1. Sr<sub>2</sub>GaNbO<sub>6</sub> [I4/m], (001) facet, top layer Sr<sub>2</sub>O<sub>2</sub>, then GaNbO<sub>4</sub> and, on the other side, top layer GaNbO<sub>4</sub>, then Sr<sub>2</sub>O<sub>2</sub>: r²SCAN average surface energy of the two slab faces 1.28 J m⁻², filled surface-state position with respect to the VB maximum 0.82 eV, average tensile surface stress (τ<sub>11</sub> + τ<sub>22</sub>)/2 2.4 N/m
2. NdRh2P2 [No. 129], (100) facet, top layer NdRh2P2, then NdRh2P2: r²SCAN γ<sub>surf</sub> 1.12 J m⁻²
3. MgCd4Se5 [I-4], Cd vacancy: r²SCAN+rVV10 with HSE06 band edges unpaired electron number in the q = +2 state 0.00, unpaired electron number in the q = -1 state 1, unpaired electron number in the q = -2 state 0.00
4. stannite-type Cu<sub>2</sub>CdGeTe<sub>4</sub>, copper vacancy, under the most favorable growth conditions for the defect: r²SCAN+rVV10 with HSE06 band edges defect formation enthalpy with the Fermi energy at midgap -0.02 eV